Simulation summary

Q: What does r2SCAN+rVV10 give for Ba2Ni2Si (space group R-3m)?
A: The exfoliation energy is 52.1 meV/Å², the exfoliation energy is 148 meV/atom, the layer states at Fermi level is 0.77 per eV per atom, the layer work function is 2.95 eV and the layer net moment is 0.87 μB per formula unit.

Q: What does hybrid DFT (HSE06) give for the H_i–Ge_C complex in diamond (C)?
A: The binding energy (positive if they attract) (Fermi level at the valence band's top) is 0.27 eV and the binding energy (positive if they attract) (Fermi level at the conduction band's bottom) is -0.32 eV.

Task: estimate the r2SCAN with HSE06 band edges result for Eu_Ca in perovskite CaZrS3 (space group Pnma, no. 62) (remark: Its formation energy is below zero at every Fermi level, so either the crystal takes up this defect in bulk, or a competing phase that would limit it isn't listed).
Answer: unpaired electrons (charge +1) 6 and unpaired electrons (charge 0) 7

Task: estimate the DFT (r2SCAN) result for the TbZnSn(10-10) surface (space group P6_3/mmc, no. 194) (top layer half a layer of Tb, then ZnSn).
Answer: tensile surface stress averaged over directions 1.2 N/m

Q: What does DFT (r2SCAN) give for the MgPtAl(001) surface (space group Pnma, no. 62) (top layer Mg, then Pt)?
A: The outer atoms move out from slab middle (Mg) is -0.13 Å.

Task: estimate the DFT (r2SCAN) result for a neutral Sc vacancy in Sc2Fe3Si5 (space group P4/mnc) (Sc-rich).
Answer: formation energy 3.40 eV

Q: What does r2SCAN with HSE06 band edges give for Ni on Zn's site in Zn3BeS4 (space group I-42m) (site 2a at 0 0 0)?
A: The unpaired electrons (charge +1) is 3, the unpaired electrons (charge 0) is 2 and the unpaired electrons (charge -1) is 1.

Task: estimate the r2SCAN+rVV10 with HSE06 band edges result for Cd_Mg in MgCdGe2As4 (space group I-4, no. 82) (growth conditions giving the lowest defect formation energy).
Answer: formation energy with Fermi level in mid gap -0.01 eV